Calculated properties

[HSE06] TiCuB (P-3m1), +3% biaxial strain in the (0001) plane: theoretical bandgap = 0.0 eV
[HSE06+D3(BJ)] C6H2B2F2Se4 (P-1) (remark: doubtful): electron band mass = 1.09 m_0
[HSE06+D3] CH4N2Se (P-421m): theoretical direct gap Eg,dir = 4.709 eV, hole eff. mass (directional harmonic avg.) = 2.230 m_0
[r²SCAN] ZnPbHg6Te8 (Pm): electronic density of states near the Fermi level (within about 0.4 eV) = 0.101 states/eV per atom
[r²SCAN] CuZnAlSe3 (Cm): average distance from the Al site to its 4 nearest neighbors = 2.429 Å
[r²SCAN] In2AlGaSe4 (P1), +1.6% biaxial strain in the (010) plane, other dimensions held: hole eff. mass (directional harmonic avg.) = 0.336 m_0
[mBEEF] VMnCoCu (Pmmm) (remark: doubtful): electronic density of states near the Fermi level (within about 0.2 eV) = 0.408 states/eV per atom, Fermi-surface average of vF = 3.802 10⁵ m/s, spin polarization near EF = -81.52 %, maximum site-projected spin moment = 2.891 μ_B
[r²SCAN] Zr4S2Se5Te (P3m1): electronic density of states near the Fermi level (within about 0.4 eV) = 0.211 states/eV per atom
[r²SCAN] V3Hf3GeSi2 (P-62m): density ρ = 9.049 g/cm3, nearest-neighbor distance averaged over all atoms = 2.642 Å, a-axis lattice constant = 7.111 Å, lattice constant c = 3.424 Å, average distance from the V site to its 11 nearest neighbors = 2.908 Å
[PBEsol] Mn2IrO4 (Imma), Imma order with 62% unlike pairs (remark: not the ground state): electronic density of states near the Fermi level (within about 0.4 eV) = 0.606 states/eV per atom, spin polarization near EF = -34.60 %, maximum phonon frequency at Γ (simulation cell) = 617.3 1/cm, maximum site-projected spin moment = 3.876 μ_B, total-energy difference E − E(ordered Cmmm) = 106.9 meV atom⁻¹
[HSE06] KAlBiH (P3m1): electron band mass = 0.08 m_0
[MACE-MPA-0 (machine-learned potential)] Sc3HfCo4 (Pmmm): G_VRH = 60.80 GPa, Hill-averaged Young's modulus = 157.1 GPa, νH = 0.292, polycrystalline longitudinal elastic wave velocity vl = 5.274 km s⁻¹, polycrystalline transverse sound velocity = 2.860 km s⁻¹, Debye temperature from elastic wave velocities = 382.4 K
[r²SCAN] CoNiCu3Al5 (P4mm): lowest ω_opt(Γ) (< 0 if imaginary) = 92.67 1/cm
[SCAN0] Zn2STe (I-42d): average volume per atom = 23 Å3/atom
[PBEsol] HfRuFeGe (F-43m): average volume per atom = 14 Å3/atom
[r²SCAN] Ga2AlAs3 (Cm): ΔEf = -0.5 eV/atom
[RPA@r²SCAN] CrRu2MoN4 (P-3m1): ΔEf = 0.3 eV/atom
[SG4] MgZn3SeTe3 (R3m): hole eff. mass (directional harmonic avg.) = 0.234 m_0
[r²SCAN] Y2Mo2C3 (C2/m): a-axis lattice constant = 11.76 Å, cell parameter along the b axis = 3.345 Å, lattice constant c = 5.729 Å, density ρ = 6.478 g/cm3, nearest-neighbor distance averaged over all atoms = 2.181 Å, angle β between the conventional lattice vectors a and c = 112.6 °
[HSE06] HgInAsS (R3m): theoretical bandgap = 0.3 eV
[HSE06] SrMg2As2O8 (R-3): theoretical direct gap Eg,dir = 5.605 eV
[r²SCAN] WMoC (Pca21), -0.8% uniaxial strain along [001]: electronic density of states near the Fermi level (within about 0.4 eV) = 0.508 states/eV per atom, energy relative to the unstrained structure = 1.060 meV atom⁻¹, stress along the uniaxial loading direction (positive for tension) = -3.281 GPa
[r²SCAN+rVV10] HfSnS2Se2 (Cm): incompressibility = 33 GPa
[rev-vdW-DF2] Zr4N4AtI3 (P-1): average volume per atom = 25 Å3/atom
[MACE-MPA-0+D3(BJ) (machine-learned potential)] Ba4ZrSn2RuO12 (R-3m): ΔEf = -2.6 eV/atom
[MACE-MPA-0 (machine-learned potential)] Cd5HgS5Te (P3m1) (remark: without LO-TO splitting): ω_max(Γ) = 269 1/cm
[PBEsol] Nb2SiC (P63/mmc): ΔEf = -0.7 eV/atom
[TM] CeSn (Cmcm), on the lattice of CeGa: theoretical bandgap = 0.0 eV
[PET-OMAD-S (machine-learned potential)] Ba4AlInSn2Sb2 (Pm): average volume per atom = 36 Å3/atom
[PBEsol] Fe6C3N2 (R-3m), on the lattice of Al6C3N2 (remark: doubtful): polycrystalline transverse sound velocity = 2.756 km s⁻¹, Debye temperature from elastic wave velocities = 405.7 K
[r²SCAN] TiAl7 (Fm-3m): a-axis lattice constant = 7.979 Å, density ρ = 3.096 g/cm3, nearest-neighbor distance averaged over all atoms = 2.821 Å, minimum first-shell distance around Al = 2.821 Å, maximum first-shell bond length around aluminum = 2.821 Å
[r²SCAN] BaCd2Pd (Cmcm): ΔEf = -0.5 eV/atom